Computed values

Calculations on Si3C2 [Imm2] (at 20 GPa) with DFT (PBE) yield a unit-cell edge length a of 2.730 Å, a unit-cell parameter b of 2.750 Å, a c-axis lattice parameter of 28.49 Å, a ρ of 3.362 g/cm^3, a mean nearest-neighbour (NN) spacing of 1.910 Å and a minimum first-shell distance around Si of 1.780 Å.
With DFT (PBEsol), we obtain for In2Ga5AlP8 [#156] (uniaxially strained by +2% along [1-100]) a unit-cell edge length a of 3.963 Å, a c-axis lattice parameter of 25.79 Å, a ρ of 4.092 g/cm^3, a mean nearest-neighbour (NN) spacing of 2.390 Å, a minimum first-shell distance around P of 2.353 Å and a first-shell P bond distance (max.) of 2.542 Å.
Calculations on PtSe2 [#205] (pressure: 3 GPa) with DFT (PBEsol) yield a unit-cell edge length a of 6.095 Å, a ρ of 10.36 g/cm^3, a mean nearest-neighbour (NN) spacing of 2.513 Å and an average Pt-site bond length (6 nearest neighbors) of 2.513 Å. In the lab, PtSe2 (P-3m1) at ambient pressure shows a density of 9.53 g/cm³.
With DFT (r2SCAN), we obtain for ScF3 [#167] (remark: doubtful) a unit-cell edge length a of 5.689 Å.
Calculations on Hf3ZrO8 [#111] (under biaxial strain of +1% in the (001) plane) with DFT (PBEsol) yield a unit-cell edge length a of 5.086 Å, a c-axis lattice parameter of 5.121 Å, a ρ of 9.460 g/cm^3, a mean nearest-neighbour (NN) spacing of 2.066 Å, a first-shell O bond distance (max.) of 2.095 Å and a (001) out-of-plane strain of -0.420 %.
Calculations on AgAl5S8 [#216] (pressure: 9 GPa) with DFT (PBE) yield a unit-cell edge length a of 9.893 Å, a ρ of 3.425 g/cm^3, a mean nearest-neighbour (NN) spacing of 2.302 Å, a minimum first-shell distance around Al of 2.284 Å, a first-shell Al bond distance (max.) of 2.456 Å and a volume change of -8.458 %. Measurements on Ag0.5Al2.5S4 (alloy, spinel, Fd-3m) at ambient pressure find a density of 3.26 g/cm³ (X-ray density).
Calculations on CuNbO3 [#167] (uniaxially strained by -3% along [11-20]) with DFT (PBE) yield a unit-cell edge length a of 5.245 Å, a c-axis lattice parameter of 14.48 Å, a ρ of 6.060 g/cm^3, a mean nearest-neighbour (NN) spacing of 1.986 Å, a minimum first-shell distance around O of 1.974 Å and a first-shell O bond distance (max.) of 2.025 Å.
Calculations on LiAuO [#70] (uniaxially strained by -1.5% along [100]) with DFT (PBE) yield a unit-cell edge length a of 7.460 Å, a unit-cell parameter b of 8.714 Å, a c-axis lattice parameter of 9.834 Å, a ρ of 9.140 g/cm^3, a mean nearest-neighbour (NN) spacing of 1.999 Å and a minimum first-shell distance around Au of 2.093 Å.